DFT results

formula & symmetry & case & method & formation energy E_f [eV] \\
\hline
intermetallic Y3RuAl3Sn2 & P-62m, #189 & Va_{Sn}^{0} defect, under tin-rich conditions & r²SCAN & 2.46 \\